crystal, method, Al-F bond length in the transition state (breaking bond) [Å], modulus of the imaginary harmonic frequency of the transition structure on a rigid slab [1/cm], ZPVE correction to the forward barrier height [eV]
the reaction Al(CH3)F* → Al(CH3)* + F* on Al-terminated γ-TiAl(110), rev-vdW-DF2, 3.68, 51, -0.01